Simulation summary

Task: estimate the DFT (r2SCAN) result for an O atom (bonded to 2 In, 1 Ga and 1 Zn; 2.61 Å from the defect) at interstitial H (charge -1; as H on metal; nearest metals Zn at 1.6 Å, Ga at 1.7 Å, Zn at 3.0 Å, Zn at 3.2 Å and Ga at 3.3 Å) in amorphous-phase InGaZnO4 (remark: such values missed their lab check; a learned potential made the glass; usually not the lowest form at this charge).
Answer: quadrupole coupling C_Q of ¹⁷O 1.95 MHz and field-gradient asymmetry η 0.03